(130) In6Ba4O13 surface (Iba2, No. 45), outermost layer O, subsurface InO, O and Ba, from the bulk band edges; HSE06; ionisation energy: 5.24 eV
(010) RuZr3O surface (Cmcm, No. 63), outermost layer a half layer of O, subsurface Zr; r²SCAN; tensile surface stress τ averaged over in-plane directions: -1.0 N/m
(100) SrBaSi surface (Pnma, No. 62), outermost layer Ba, subsurface Sr; r²SCAN (remark: The ionisation energy lies outside the usual range, so it may be wrong); γ_surf: 0.54 J m⁻²
(001) W2B surface (I4/mcm, No. 140), outermost layer a half layer of B, subsurface 2 W; r²SCAN; γ_surf: 3.18 J m⁻²
(10-11) NbHf3C2N2 surface (R-3m, No. 166), outermost layer Nb, subsurface N; r²SCAN; WF: 4.27 eV
(100) Ti2CsCl7 surface (P2_1/m, No. 11), outermost layer Cs, subsurface Cl, from the bulk band edges; r2SCAN+U+rVV10; electron affinity (EA): 3.66 eV
TiO2 (P42/mnm), W migration by the interstitial mechanism, rutile, charge +6; HSE06; migration barrier in the (0 0 1) plane: 1.38 eV
(101) C38-type AlMnGe surface, outermost layer Al, subsurface Mn; r²SCAN; WF: 3.88 eV
ordered Al2CSe0.5S0.5 (I-4, No. 82), substitutional fluorine impurity at the selenium site, defect formation energy minimized over growth conditions; r2SCAN with HSE06 band edges; midgap formation energy: 1.07 eV
O-form P2O5, hydrogen interstitial defect, defect formation energy minimized over growth conditions; r2SCAN with HSE06 band edges; formation energy in the +1 charge state with the Fermi level at the valence band maximum: -2.75 eV; formation energy in the 0 charge state with the Fermi level at the valence band maximum: 2.61 eV; formation energy in the -1 charge state with the Fermi level at the valence band maximum: 6.44 eV
ZnSe, nitrogen–vacancy defect pair (N_Se–V_Zn); HSE06 (remark: the host may rearrange around N_Se–v_Zn(+1); N_Se–v_Zn can rearrange into a lower defect; the host may rearrange around v_Zn(+1)); pair binding energy (positive = bound) for (N_Se-V_Zn)^{•} formed from N_Se′ + V_Zn^{•} + h⁺: 1.59 eV
YWN3 (P21/m), Zr on Y's site, in equilibrium with the phases into which the crystal would decompose; r2SCAN with HSE06 band edges; formation energy in the +1 charge state with the Fermi level at the valence band maximum: -0.81 eV; formation energy in the 0 charge state with the Fermi level at the valence band maximum: 1.55 eV
claudetite (As2O3), neutral oxygen-site vacancy, Wyckoff position 4e at (0.14, 0.22, 0.57), O-rich limit; r2SCAN+rVV10; energy of formation: 3.12 eV
CdLi2SiS4 (Pmn2_1, No. 31), lithium-on-silicon antisite; r2SCAN with HSE06 band edges; unpaired electron count at charge +3: 0.00; unpaired electron count at charge +2: 1; unpaired electron count at charge +1: 0.00; unpaired electron count at charge -1: 0.00; unpaired electron count at charge -2: 1; unpaired electron count at charge -3: 0.00
(10-11) GaHf2C surface (R-3m, No. 166), outermost layer a half layer of Ga, subsurface Hf; r²SCAN; WF: 3.64 eV
Li5TlO4 (P42/nmc), self-trapped electron; r²SCAN; stabilisation energy of the self-trapped state: 0.03 eV; Ec − Et: 0.96 eV; structural distortion energy ΔE_dist: 0.93 eV